With DFT (PBEsol), we obtain for tetragonal TiTaRuAl (No. 99) (remark: doubtful: it includes the strain energy of another functional's geometry) a formation energy per atom of -0.31 eV per atom. With rSCAN, we obtain for orthorhombic ZrTa2Si6 (No. 21) (remark: doubtful: it includes the strain energy of another functional's geometry) a formation energy per atom of -0.48 eV per atom.